First-principles data

We ran PBEsol on Pd₃Cu₅ (space group #65) and found that its cell volume per atom is 12.7 A^3/atom.
We ran vdW-DF3-opt1 on Nb₅Ge (space group #65) and found that its electronic DOS in a window of about ±0.2 eV centered on the Fermi energy is 0.851 states/eV per atom.
We ran OFR2 on the point defect Sc_Zr (next to 4 Mg and 8 Zr) in MgZr₄Zn (space group #123) (substituted fraction x = 1/16) and found that its electronic DOS in a window of about ±0.4 eV centered on the Fermi energy is 0.892 states/eV per atom.
We ran r2SCAN on the point defect In_Ge in stannite-type Cu₂ZnGeS₄ (substituted fraction x = 1/5) and found that its lattice constant a is 5.301 Å, its unit-cell parameter c is 10.69 Å, its ⟨d⟩ from the doped site to its 4 NNs is 2.456 Å and its relative change in volume per atom is 1.419 %.
We ran HSE06 on the point defect S_Zn (q = 0) in Zn₄SSe₃ (space group #215) (32 atoms per supercell) and found that its computed widest DOS gap near the Fermi level E_F is 2.005 eV and its computed HOMO-LUMO gap is 2.005 eV.
We ran PBEsol on La₃FeC₃ (space group #63) and found that its electronic DOS in a window of about ±0.4 eV centered on the Fermi energy is 0.647 states/eV per atom, its spin polarisation in the vicinity of the Fermi level is -0.34 %, its Voigt–Reuss–Hill shear modulus is 23.02 GPa, its aggregate Young's modulus Y (VRH) is 63.96 GPa, its maximum atom-resolved spin moment is 0.371 μB and its ν_VRH is 0.389.
We ran PBEsol+DMFT on the point defect Pd_Ir in VIrAl₂ (space group #225) (substituted fraction x = 1/8) and found that its largest long-lived d-shell local moment in the paramagnetic state is 2.703 μB and its maximum instantaneous local moment of a d shell is 3.032 μB.
We ran HSE06 on Hf₃TaNi₂(110) (space group #42) (6.6-Å-thick slab) and found that its computed band gap is 0.00 eV.
We ran OFR2 on the point defect La_Al (q = 0) in LaPt₃Al₂ (space group #63) (24 atoms per supercell) and found that its electronic DOS in a window of about ±0.4 eV centered on the Fermi energy is 0.461 states/eV per atom.
We ran HSE06 on the point defect V_Ir (q = 0) in Sc₄IrZn₃ (space group #123) (32 atoms per supercell) and found that its electronic DOS in a window of about ±0.4 eV centered on the Fermi energy is 0.445 states/eV per atom.
We ran r2SCAN on Ti₂NAs(112̄0) (space group #160) (6.3-Å-thick slab) and found that its electronic DOS in a window of about ±0.2 eV centered on the Fermi energy is 0.545 states/eV per atom.
We ran HSE12s on SrZrPI(112̄0) (space group #160) (6.0-Å-thick slab) (remark: doubtful: this k-mesh is coarse for a metal) and found that its WF is 2.35 eV.
We ran r²SCAN+rVV10 on the point defect V_Hf (q = 0) in HfGe₃O₈ (space group #10) (48 atoms per supercell, pure elements as reference) (remark: doubtful: it includes the strain energy of another functional's geometry) and found that its formation enthalpy is 16.35 eV.
We ran HSE06 on the point defect Pb_Ga in Ta₂Fe₃Ga (space group #194) (substituted fraction x = 1/6) (remark: doubtful: it includes the strain energy of another functional's geometry) and found that its ΔE_sub is 2.03 eV.
When Cs₂HgF₅ (space group #123) is calculated with PBEsol, the electronic DOS in a window of about ±0.4 eV centered on the Fermi energy is 0.443 states/eV per atom.
We ran r2SCAN on the point defect Au_Cu (q = 0) (next to 1 Al, 8 Au and 5 Cu) in Au₅Cu₄Al (space group #123) (40 atoms per supercell) and found that its mean radial displacement of the defect's first coordination shell (positive outward) is 0.056 Å and its maximum host-atom displacement is 0.216 Å.
We ran SevenNet-0 (machine-learned potential) on the point defect V_Al (q = 0) (site 2 of 7) in Al₇As₂Sb₅ (space group #8) (42 atoms per supercell, pure elements as reference) and found that its formation enthalpy is 1.57 eV.
We ran PET-OMat-S (machine-learned potential) on the (10-10) surface of Ca2RhIn3 (space group P63/mmc) (15.3 Å film) and found that its surface energy γ is 0.59 J/m^2.
We ran r²SCAN+SOC on Sc₄C₂Bi (space group #166) (remark: doubtful: it includes the strain energy of another functional's geometry) and found that its formation enthalpy is -0.70 eV per atom.
When FeIr₂ (space group #12) is calculated with HSE12s (remark: not the ground state), the computed band gap is 0.00 eV.
When a two-dimensional crystal of NbSn₂S₆ (space group #148) (1 layer thick) is calculated with PBEsol (remark: doubtful: the cells may differ in a second way, such as a distortion that only some of them made, so their differences needn't come from the stated change), the WF is 6.13 eV.
We ran PBEsol on the point defect Sb_Cu in 2H-YCuO₂ (space group #194) (substituted fraction x = 1/8) (remark: doubtful: the moment doesn't fit the electron count, so bands are partly filled on this k-mesh) and found that its M_tot per cell is 0.875 μB and its maximum atom-resolved spin moment is 0.124 μB.
We ran HSE12s on the point defect Ag_Pt in Hf₅Co₂Pt (space group #69) (substituted fraction x = 1/4) and found that its electronic DOS in a window of about ±0.4 eV centered on the Fermi energy is 0.694 states/eV per atom.
When the (10-10) surface of MnCuGa (space group P-62m) (14.1 Å film) is calculated with vdW-DF-cx, the electronic DOS in a window of about ±0.2 eV centered on the Fermi energy is 0.671 states/eV per atom, the spin polarisation in the vicinity of the Fermi level is -42.26 % and the maximum atom-resolved spin moment is 3.813 μB.
When the point defect V_Mg (q = 0) (site 3 of 3) in Mg₃S₂Se (space group #9) (48 atoms per supercell, pure elements as reference) is calculated with BLYP (remark: doubtful: it includes the strain energy of another functional's geometry), the formation enthalpy is 5.73 eV.
We ran PBEsol on the (100) surface of Rb5Au3O2 (space group Pbam) (7.3 Å film) and found that its ionization energy is 2.69 eV.
We ran SG4 on Ru₃IrCu₂Al₆ (space group #99) and found that its electronic DOS in a window of about ±0.4 eV centered on the Fermi energy is 0.429 states/eV per atom.
We ran r2SCAN on Sc₃PdGe₃ (space group #12) and found that its minimum nearest-neighbour distance is 2.449 Å.
When the (11-20) surface of Nb2CN (space group P3m1) (4.6 Å film) is calculated with HSE06, the WF is 3.85 eV.
We ran r²SCAN-L on the point defect v_Ir (q = 0) in V₃Ir (space group #225) (32 atoms per supercell) and found that its electronic DOS in a window of about ±0.4 eV centered on the Fermi energy is 0.769 states/eV per atom.
When Pd₅In₂Ge(100) (space group #55) (14.0-Å-thick slab) is calculated with PET-OMat-S (machine-learned potential), the surface energy γ is 0.86 J/m^2.
When BaRh₂GaAs(100) (space group #107) (4.2-Å-thick slab) is calculated with MVS, the computed band gap is 0.00 eV.